Calculated properties

Compound & Case & Functional & Mean length of the bonds involved in the stretch [angstrom] & Cartesian IFC between the bonded atoms in the bond direction [eV/Å²] \\
\hline
(101) surface of α-cristobalite SiO$_2$ with 4.9 Q³ silanols/nm² & band of the Hf-O stretch of OH bonded to Hf (one mode per cell) at the reacting site before the step Hf-O-H* + Ti(OMe)4 → Hf-O-Ti(OMe)3* + MeOH (earlier: HfCl4 binds at O-H and loses Cl as HCl, then H2O replaces the grafted group's Cl with OH, releasing HCl (three times)), cell area 1.6 nm² & r2SCAN+rVV10 & 1.917 & 25.1 \\